Computed values

DFT-HSE06 gives Na6CaBr8 [#225] a calculated E_gap of 5.46 eV.